Calculated properties

reaction Ti(CH3)Cl3* → Ti(CH2)Cl3* + H* on Al-terminated γ-TiAl(110) precovered with 8.8 CH3 per nm², 1.37 nm² cell; optB88-vdW//rev-vdW-DF2 (remark: the same calculation in rev-vdW-DF2 missed its lab check on clean surfaces' barriers; the surface itself rearranges; the layer has a lower arrangement that the search missed; the search may have missed a lower arrangement of the layer; may include a further rebuilding of the surface; the layer is metastable; only an estimate, as no saddle converged); ETS − EIS, with the adsorbed reactant as initial state 1.29 eV
amorphous In-Ga-O with In:Ga = 1:5, Ga atom (bonded to 5 O; 3.46 Å from the defect) at an O vacancy holding one H (charge +1; as H on metal; the missing O was bonded to 1 In and 2 Ga; nearest metals Ga at 1.7 Å, Ga at 1.8 Å, In at 2.6 Å, Ga at 3.3 Å and In at 3.7 Å); r2SCAN meta-GGA (remark: not checked against measurements; a learned potential made the glass; without the cell's charged background, about 0.2 eV higher per unit of positive charge; with the core hole its sign may differ); ΔEB(Ga 1s, initial state) with respect to the pristine-film Ga average 0.03 eV; change in the atom's initial-state Ga 1s binding energy on introducing the defect 0.03 eV
reaction CN* → C* + N* on Al-terminated Ni2Al3(10-11); optB88-vdW//rev-vdW-DF2 (remark: not checked against measurements); ΔE_rxn (species adsorbed separately) -1.89 eV
zinc-blende BP (#216), erbium on the boron site, in the growth that favours it most, with chemical potentials relative to the elements of -2.96 eV for Er and -0.26 eV for B; r²SCAN with HSE06 band edges (remark: not converged with the cell's size; the guest's 4f shell is frozen; not checked against measurements); formation energy E_f of the defect with charge +2 for a Fermi level at the top of the valence band 7.63 eV; formation energy E_f of the defect with charge +1 for a Fermi level at the top of the valence band 7.47 eV; formation energy E_f of the defect with charge 0 for a Fermi level at the top of the valence band 7.88 eV; ΔHf (EF = E_VBM + Eg/2) 7.88 eV
reaction NiCp(NO)* + H* → Ni(NO)* + CpH* on Si-terminated NiSi2(111) precovered with 7.8 H per nm², 1.15 nm² cell; rev-vdW-DF2 (remark: this method missed its lab check on clean surfaces' barriers; the layer rearranges into a higher form than its reference, and a lower one may exist; the surface itself rearranges; DFT didn't follow the whole path); activation barrier from reactants adsorbed at infinite separation 0.81 eV
bare (0001)-oriented Ru, band of the antisymmetric C-H stretch of CH2 bonded to C and three Ru (one mode per cell) at the reacting site before the step Et* → CH2=CH2* + H* (earlier: Et is adsorbed alone), 1.0 nm² cell; rev-vdW-DF2; average interatomic distance in the bonds that stretch 1.161 Å
single Au atom adsorbed on Rh(111) at a biaxial strain of −3%; RPBE (remark: not checked against measurements); adatom migration barrier for hopping in the most favourable direction 0.097 eV
BaTiO3/BaZrO3 superlattice (perovskite structure, (111) orientation), 3 and 1 cation planes in turn, stress-free, space group Cm, pseudocubic axes a ≤ b ≤ c; DFT-LDA (remark: not checked against measurements; functionals give different space groups); a 3.990 Å; b lattice parameter 3.990 Å; lattice parameter c 3.996 Å; V/f.u. 63.61 Å3; mean interoctahedral B–X–B bond angle 177.1 deg; greatest deviation of any interaxial angle from 90° 0.1 deg
gaseous Zr(SiMe3)Cl3, name: trichloro(trimethylsilyl)zirconium; G0W0@ωB97X-D3(BJ)//ωB97X-D3(BJ) (remark: not checked against measurements); ionization energy of occupied level 1, counted from the highest, degenerate levels grouped 8.7 eV; ionization energy of occupied level 2, counted from the highest, degenerate levels grouped 11.1 eV; ionization energy of occupied level 3, counted from the highest, degenerate levels grouped 11.9 eV; ionization energy of occupied level 4, counted from the highest, degenerate levels grouped 12.2 eV; ionization energy of occupied level 5, counted from the highest, degenerate levels grouped 12.5 eV; ionization energy of occupied level 6, counted from the highest, degenerate levels grouped 13.1 eV
single In atom on free-standing ML 1H-WSe2 with a pair of nearest-neighbour vacant Se columns; RPBE on r²SCAN+rVV10 geometries (remark: the same calculation in r2SCAN+rVV10 missed its lab check); energy at the most stable site relative to an adatom on the pristine sheet -1.31 eV
O vacancy near the interface of amorphous SiO2 on single-layer MoS2, 3.2 Å into the amorphous SiO2 from interface 1, total charge 0, reaction: Si-Si + H2O → Si-OH + H-Si; r²SCAN+rVV10 (remark: one path at one site in one model; an end point may not be fully relaxed; may include a change elsewhere in the stack; not checked against measurements); backward barrier 2.45 eV
(101) surface of α-cristobalite SiO2 with 4.9 Q³ silanols/nm², band of the rock of CH3 bonded to Si (the highest in wavenumber of 3 such; 3 modes per cell) at the reacting site before the step O-SiMe3* + GaMe3 → O-GaMe2* + SiMe4 (earlier: SiMe3(NMe2) binds at O-H and loses NMe2 as HNMe2), 1.6 nm² cell; DFT (PBEsol) (remark: such values missed their lab check in r2SCAN+rVV10); ω_harm (intensity-weighted mean) 831 cm^-1
hydroxylated rutile-SnO2(110) carrying 4.7 terminal OH nm⁻² and 4.7 bridging OH nm⁻², reaction O-InCl2* + H2O → O-InCl(OH)* + HCl (co-reactant's ligand exchange; following O-H* + InCl3 → O-InCl2* + HCl; the grafted In is bonded to one O and one OH of the surface), 1.29 nm² cell; transition-state theory on r²SCAN+rVV10 (remark: this method missed its lab check on barriers; sensitive to the slab's thickness; the products lie above the transition state); log10 of the rate constant in s⁻¹ from the adsorbed state at 400 °C 4.9
CdTe, nickel on the cadmium site, net spin 2 μB at charge 0 and 1 μB at charge -1; HSE06 hybrid DFT (remark: such values missed their lab check); PL FWHM (0 K, electron capture, initial charge 0) 0.10 eV; emission linewidth at 0 K for hole capture by the -1 charge state 0.11 eV
interstitial Ga in amorphous Ti38B25N37, relaxed from the largest voids, mean over sites; r2SCAN meta-GGA (remark: this method missed its lab check; a learned potential made the glass; some hops end in hardly any well; single hops understate the barrier to diffusion); single-hop diffusion barrier, easiest hop 1.09 eV; E_sol at the TS of the minimum-barrier hop (vs. bulk Ga) 2.25 eV
amorphous In-Ga oxide (In:Ga = 2:1), O atom (bonded to 3 In; 2.97 Å from the defect) at an O vacancy (charge 0; the missing O was bonded to 2 In and 1 Ga; nearest metals Ga at 1.7 Å, In at 1.9 Å, In at 2.4 Å, In at 3.0 Å and Ga at 3.1 Å); LAK on r²SCAN geometries (remark: such values missed their lab check; a learned potential made the glass); ¹⁷O NMR quadrupolar coupling parameter C_Q 5.70 MHz
amorphous In-Ga oxide (In:Ga = 1:2), Ga atom (bonded to 4 O; to 5 O without the defect; 2.23 Å from the defect) at an O vacancy holding one H (charge -1; as H on metal; the missing O was bonded to 1 In and 3 Ga; nearest metals Ga at 1.7 Å, Ga at 1.9 Å, Ga at 2.2 Å, In at 2.5 Å and Ga at 3.4 Å); HSE06 on r²SCAN geometries (remark: such values missed their lab check; a learned potential made the glass; it may ionize in a larger cell; metals trap two of the electrons, and in HSE06 such forms are almost never as stable as charge +1); gallium-71 quadrupolar coupling C_Q 21.1 MHz
zinc-blende Ge0.5Si0.5, cobalt on the germanium site, ordered model, neutral, 1 unpaired electron; HSE06 (partly with r²SCAN force constants) + T-matrix and Boltzmann transport (remark: the same calculation in r2SCAN missed its lab check; leaves out scattering by the defect's spin or reorientation; rough, as its electronic state depends on the k-points; the real, disordered material conducts heat much less well); n_defect for a 10% reduction in κL at 300 K 6.5e+17 cm^-3; n_defect for a 50% reduction in κL at 300 K 1.9e+19 cm^-3
Ni(CH2CHCH2)2 + SiCl(CH3)3 → Ni(CH2CHCH2)Cl + Si(CH2CHCH2)(CH3)3 TS (ligand exchange, gas phase), singlet path; ωB97X-D3(BJ); incipient Si–C bond distance 3.11 Å; Mayer bond order between the bond-forming Si and C atoms 0.09
reaction Hf(CpH)(NH2)Cl* → Hf(NH2)Cl* + CpH* on Hf/N-terminated HfN(100); rev-vdW-DF2 (remark: the barrier may be too low, as DFT didn't follow the whole path); breaking Hf-C bond distance at the TS 3.38 Å; TS imaginary mode frequency with a frozen slab (absolute value) 60 cm^-1; q_Bader(ads) at the TS -0.74 e; ΔZPE‡ (forward) -0.06 eV
amorphous In-Zn-O with In:Zn = 1:3, Zn atom (bonded to 4 O; 2.87 Å from the defect) at an O vacancy with one H 3.9 Å away (charge -1; as H on metal; the missing O was bonded to 1 In and 3 Zn; the metals nearest to the vacant site are Zn at 1.5 Å, Zn at 1.7 Å, Zn at 1.8 Å, Zn at 2.6 Å and Zn at 2.9 Å); HSE06 on r²SCAN geometries (remark: such values missed their lab check; a learned potential made the glass; metals trap two of the electrons, and in HSE06 such forms are almost never as stable as charge +1); ⁶⁷Zn NMR quadrupolar coupling parameter C_Q -21.4 MHz
alpha-Al2O3 (#167), lanthanum–yttrium complex (La_{Al}–Y_{Al}), charge +2, spin 1, about C1 symmetry, nucleus: O with 4 Al at 1.86 to 1.99 Å, 2.55 Å from the atom with the most spin; r²SCAN on HSE06 geometries; ¹⁷O NQCC 1.77 MHz; site spin magnetisation (Voronoi-cell integration) 0.046 electrons
Si3Ge (P-4m2) with Sb on 0.521% of the Si sites (1.9×10²⁰ cm⁻³), ordered alloy, periodic array of neutral dopants, site beside 2 Si and 2 Ge, at the undoped r2SCAN lattice, site symmetry mm2, no spin-orbit coupling; r2SCAN meta-GGA (remark: the same calculation in HSE06 missed its lab check; another form is close in energy, and other methods may prefer it); calculated Δ(EC − EV) of the pristine host with the same density n of jellium-compensated electrons 0.001 eV
the reaction HCOOH* → CHOH* + O* on Ir(211) precovered with 1.6 (MeCp) per nm², 1.82 nm² cell; optB88-vdW//rev-vdW-DF2 (remark: the same calculation in rev-vdW-DF2 missed its lab check on clean surfaces' barriers; any barrier to entering the layer is left out); ETS relative to the gas-phase reactant -0.55 eV
layered hexagonal GaN co-doped with 16.7 cat% Ca and 16.7 cat% Zr, held flat, clamped to the wurtzite phase's (0001) plane at +2% biaxial strain, one quasi-random Ga32Ca8Zr8N48 cell; r²SCAN+rVV10; ECN of N 3.3; average bond length of N 1.980 Å
regular As–As bond with a single additional O atom, near the Al2O3/As-terminated In0.5Ga0.5As(001) interface, 1.2 Å into the In0.5Ga0.5As from interface 1, the upper As-terminated (001) face of In0.5Ga0.5As against Al2O3; HSE06 hybrid DFT (remark: one site in one model; the passivant doesn't stay bonded at the defect; the defect moves or rebonds away from this site; not checked against measurements); ΔE_rxn for passivation at EF = (EC + EV)/2 of In0.5Ga0.5As (molecular O2 reservoir, negative = exothermic) -2.40 eV; passivation reaction energy (negative if exothermic) from H2O, releasing H2 (Fermi level at mid-gap of In0.5Ga0.5As) 0.22 eV
AlAs (F-43m), interstitial Zn at the As core of the 30° Shockley partial, Burgers vector 1/6⟨112⟩, line along ⟨110⟩, glide plane (111), core structure: glide set, with its core atoms paired along the line, one defect per 16.1 Å of line; r2SCAN meta-GGA (remark: not checked against measurements); (+2/0) transition level above the bulk valence band maximum for the defect in bulk material 1.06 eV
bare Al(111), C atom (bonded to H, O and 2 C) of intact adsorbed iPrOH, coverage 0.91 per nm²; r²SCAN ΔSCF on r²SCAN+rVV10 geometries (remark: its lab check passed, but had no case like this; the hole is probably overscreened in this small cell); C 1s binding energy (referenced to the Fermi level, calibrated to one measured line) 287.46 eV
Cu(110) (clean surface), ordered monolayer of the amine C8H19N (R-NH2 → RNH2*, R = octyl), 4.46 molecules per nm², 2 per cell; rev-vdW-DF2 (remark: not checked against measurements; a thicker slab binds a little more weakly); per-molecule reaction energy ΔEr (from the uncoated surface and gaseous reactant, ΔEr < 0 favorable) -1.36 eV; reaction energy per unit area relative to the uncoated surface and gas-phase molecules (negative = favorable) -6.1 eV/nm²
polar o-ZrO2 co-doped on the cation sublattice with Sc (6.25%) and W (3.12%), stress-free, one quasi-random Zr29Sc2WO64 cell, uniform polarization reversal with oxygen crossing the cation planes, through Pbcm; DFT (PBEsol) (remark: not checked against measurements); ferroelectric switching barrier 134.8 meV per formula unit; ΔE between final and initial polarization states, E_final − E_initial, with dopants kept on their original sites 1.4 meV per formula unit; Psp (half the switching charge along c) 67.3 μC cm⁻²
a-Al2O3 on (-201)-oriented β-Ga2O3, O atom (bonded to 3 Al at 1.78 to 1.93 Å; 2.3 Å from the defect's centre; 4.6 Å into the amorphous Al2O3 from the other interface) at an O vacancy (charge 0; 5.4 Å into the amorphous Al2O3 from the interface) in a stack; PBEsol ΔSCF on HSE06 geometries (remark: atoms' shifts narrowly missed their lab check; one small model of the interface; the glass has partly ordered); O 1s chemical shift relative to the same atom in the absence of the defect -0.49 eV; contribution of initial-state effects to the oxygen 1s XPS shift compared with the same atom without the defect -0.42 eV; final-state relaxation contribution to the O 1s BE shift vs. the same atom with no defect -0.07 eV
wurtzite BeO, boron–vacancy complex (B_{Be}–v_{Be}), in its lowest form at each charge; r2SCAN meta-GGA (remark: not checked against measurements); lowest eigenvalue of the elastic dipole tensor in charge state +1, with the Fermi level at the VBM (positive for lattice expansion) -5.2 eV; intermediate principal component of the defect elastic dipole in charge state +1, Fermi energy at the valence-band maximum, positive for a defect that expands the host 0.2 eV; highest elastic dipole principal value for the defect with charge +1, Fermi level at the top of the valence band (expansion positive) 2.4 eV